First-principles data

Formula; Symmetry; System; Functional; Remark; Result
rhombohedral Mg2AsCl; No. 160; +3% isotropic strain within the (0001) plane; LDA; -; "ΔE vs. the undeformed cell 10.80 meV/atom; ⟨σ_∥⟩ (tension positive) 2.222 GPa"
rhombohedral Pb2SSe; No. 166; +1.5% isotropic strain within the (0001) plane; PET-MAD-S 1.6 (machine-learned potential); -; "ΔE vs. the undeformed cell 2.492 meV/atom; ⟨σ_∥⟩ (tension positive) 0.940 GPa"
MgCd2Te3; P3m1; +2% biaxial strain in the (0001) plane; PBEsol; -; "ΔE vs. the undeformed cell 5.456 meV/atom; ⟨σ_∥⟩ (tension positive) 1.336 GPa"
orthorhombic cadmium germanium diarsenide; No. 39; +1.6% isotropic strain within the (100) plane; PBEsol; -; "ΔE vs. the undeformed cell 4.248 meV/atom; ⟨σ_∥⟩ (tension positive) 1.728 GPa"
ScCu2InO4; P-3m1; +3% biaxial strain in the (0001) plane, other dimensions held; PBEsol; -; ΔE vs. the undeformed cell 16.08 meV/atom
Ti3SnSe8; -; atomically thin sheet, in-plane strain: +1%, biaxial; CHGNet 0.3.0 (machine-learned potential); -; "ΔE vs. the undeformed cell 1.011 meV/atom; average in-plane stress (tensile positive) 0.386 N/m"
tetragonal Ge3Si; No. 115; shear strain of +3% between the [100] and [001] directions; TPSS; -; "ΔE vs. the undeformed cell 4.002 meV/atom; shear stress component 1.865 GPa"
cubic vacancy-ordered double perovskite rubidium hexaiodostannate(IV); -; +2.4% (001) biaxial strain, out-of-plane dimension fixed; PET-MAD-S 1.6 (machine-learned potential); -; "ΔE vs. the undeformed cell 3.259 meV/atom; ⟨σ_∥⟩ (tension positive) 0.469 GPa"
quartz (silicon(IV) oxide); No. 152; -1% isotropic strain within the (0001) plane; rev-vdW-DF2; -; "ΔE vs. the undeformed cell 0.862 meV/atom; ⟨σ_∥⟩ (tension positive) -0.997 GPa"
Re2N3F3; C2; +1.5% uniaxial strain along [001], other dimensions held; PET-MAD-S 1.6 (machine-learned potential); -; "ΔE vs. the undeformed cell 1.862 meV/atom; uniaxial normal stress (compression negative) 2.994 GPa"
Ga5PAs4; R3m; +1% biaxial strain in the (0001) plane; GFN1-xTB (tight binding); -; "ΔE vs. the undeformed cell 1.735 meV/atom; ⟨σ_∥⟩ (tension positive) 1.171 GPa"
rhombohedral InAlO3; No. 161; +0.5% isotropic strain within the (10-10) plane; PBE; -; "ΔE vs. the undeformed cell 0.385 meV/atom; ⟨σ_∥⟩ (tension positive) 1.484 GPa"
Ge7Si; Pmm2; -3% biaxial strain in the (100) plane; PBE; -; "ΔE vs. the undeformed cell 20.22 meV/atom; ⟨σ_∥⟩ (tension positive) -4.771 GPa"
HfTiSe2Te2; -; atomically thin sheet, uniaxial ε = +1% along the shortest lattice translation; SevenNet-l3i5 (machine-learned potential); -; "ΔE vs. the undeformed cell 0.499 meV/atom; in-plane uniaxial stress (+ tensile, − compressive) 0.382 N/m"
Mn3Ga; P21/m; +1% biaxial strain in the (010) plane, other dimensions held; SevenNet-l3i5 (machine-learned potential); doubtful; "ΔE vs. the undeformed cell 2.110 meV/atom; ⟨σ_∥⟩ (tension positive) 2.685 GPa"
defect chalcopyrite CdAl2Se4; I-4; +0.8% biaxial strain in the (001) plane; PBEsol; -; "ΔE vs. the undeformed cell 0.349 meV/atom; ⟨σ_∥⟩ (tension positive) 0.315 GPa"
rock-salt InAs; Fm-3m; +1.6% uniaxial strain along [110], other dimensions held; PET-MAD-S 1.6 (machine-learned potential); -; "ΔE vs. the undeformed cell 1.710 meV/atom; uniaxial normal stress (compression negative) 1.507 GPa"
cubic Sn7C; No. 215; -1.5% isotropic strain within the (001) plane; PET-OMat-S (machine-learned potential); -; "ΔE vs. the undeformed cell 2.204 meV/atom; ⟨σ_∥⟩ (tension positive) -0.716 GPa"
monoclinic carborundum; No. 8; +1.6% [010] uniaxial strain; MACE-MPA-0 (machine-learned potential); -; "ΔE vs. the undeformed cell 1.718 meV/atom; uniaxial normal stress (compression negative) 3.145 GPa"
trigonal ZrSn3S4Se4; No. 156; +2.4% (0001) biaxial strain, out-of-plane dimension fixed; PET-MAD-S 1.6+D3(BJ) (machine-learned potential); -; "ΔE vs. the undeformed cell 12.97 meV/atom; ⟨σ_∥⟩ (tension positive) 3.389 GPa"
YScN2; P4/mmm; +1.6% uniaxial strain along [110]; optB86b-vdW; -; "ΔE vs. the undeformed cell 3.121 meV/atom; uniaxial normal stress (compression negative) 4.867 GPa"
monoclinic indium(II) selenide; -; +2.4% isotropic strain within the (001) plane; r²SCAN+rVV10; -; "ΔE vs. the undeformed cell 6.219 meV/atom; ⟨σ_∥⟩ (tension positive) 1.577 GPa"
corundum-type chromium sesquioxide; -; -2.25% [0001] uniaxial strain; MACE-MPA-0 (machine-learned potential); -; "ΔE vs. the undeformed cell 3.690 meV/atom; uniaxial normal stress (compression negative) -5.232 GPa"
hexagonal WMoS2Se2; No. 187; -3% isotropic strain within the (0001) plane; PET-OMAD-S+D3(BJ) (machine-learned potential); -; "ΔE vs. the undeformed cell 28.73 meV/atom; ⟨σ_∥⟩ (tension positive) -9.198 GPa"
rutile titanium(IV) oxide; -; shear strain of +4.5% between the [100] and [001] directions; Buckingham (force field); -; "ΔE vs. the undeformed cell 7.853 meV/atom; shear stress component 5.514 GPa"
monoclinic SnPtS4; No. 12; +3% [001] uniaxial strain, lateral dimensions fixed; PET-OMat-S+D3(BJ) (machine-learned potential); -; "ΔE vs. the undeformed cell 8.663 meV/atom; uniaxial normal stress (compression negative) 4.311 GPa"
orthorhombic GeSiO4; No. 65; +1% [100] uniaxial strain; revPBE+D3(BJ); -; "ΔE vs. the undeformed cell 1.286 meV/atom; uniaxial normal stress (compression negative) 4.671 GPa"
orthorhombic GaAlAsBi; No. 25; +1% [001] uniaxial strain; r2SCAN; -; "ΔE vs. the undeformed cell 0.517 meV/atom; uniaxial normal stress (compression negative) 0.643 GPa"
MoTe2; -; sheet, +0.8% uniaxial strain in its plane, at right angles to a shortest lattice vector; CHGNet 0.3.0+D3(BJ) (machine-learned potential); -; "ΔE vs. the undeformed cell 0.390 meV/atom; in-plane uniaxial stress (+ tensile, − compressive) 0.466 N/m"
rhombohedral CdZn3SSe3; No. 160; +2% [1-100] uniaxial strain, lateral dimensions fixed; Stillinger-Weber (force field); -; "ΔE vs. the undeformed cell 3.516 meV/atom; uniaxial normal stress (compression negative) 2.321 GPa"
tetragonal SnSi3Ge4; No. 121; shear strain of +1.2% between the [001] and [110] directions; PBE; -; "ΔE vs. the undeformed cell 0.618 meV/atom; shear stress component 0.689 GPa"
α-Ga2O3; R-3c; -1% uniaxial strain along [0001]; PET-OMAD-S (machine-learned potential); -; "ΔE vs. the undeformed cell 0.760 meV/atom; uniaxial normal stress (compression negative) -2.561 GPa"